Computed values

- Al3Sc, B-steps, running along a close-packed direction with triangular microfacets, on the (111) surface, L12 structure, unreconstructed, one layer high, from the vicinal (221) surface with terraces 8.3 Å wide, lowest-energy edge termination in PBEsol at midway chemical potentials, whose least coordinated atom is Sc with 7 neighbours, with 0.33 more Sc atoms per period than the crystal and its terraces would have, mean over the Al atoms with 9 neighbours within 3.46 Å: PBEsol z − z_bulk (z along the outward normal of the vicinal surface) 0.11 Å, mean bond-length relaxation (d − d_bulk)/d_bulk 0.3 %